First-principles data

| Compound | Space group | System | Functional | Remark | Work function Φ [eV] |
|---|---|---|---|---|---|
| Co2ZnAl3 | P4/mmm | (110) surface, 8.1 Å film | DFT (PBEsol) | - | 4.71 |
| (10-10) CoFeSi surface | P-62m | 15.2 Å film | HSE06 hybrid DFT | doubtful | 4.25 |
| (10-10) PtV3Zr2 surface | P63/mmc | 13.2 Å film | r2SCAN+SOC | - | 3.64 |
| SrAgCu | P-6m2 | (11-20) surface, 6.7 Å film | HSE06 hybrid DFT | doubtful | 3.21 |
| (010) CuRuO4 surface | P21/c | 8.7 Å film | DFT (PBEsol) | - | 6.28 |
| (110) Pt4MoW surface | P4/mmm | 5.8 Å film | SCAN+rVV10 | - | 5.38 |
| (100) Ni3Fe7 surface | C2/m | 12.6 Å film | HSE06 hybrid DFT | - | 4.23 |
| (100) Pd2SrP4 surface | I4/mmm | 13.8 Å film | r2SCAN meta-GGA | - | 4.27 |